DFT results

According to LDA, Ba2FeNbO6 in P4/mmm, no. 123 (relaxed from orthorhombic Amm2) has a net moment of 0.4 μB per atom. At the revPBE level, Mn3Ga in Pm-3n shows a net moment of 0.6 μB per atom. As measured, Mn3Ga (D022, I4/mmm) has a saturation moment per atom of 0.26 μB.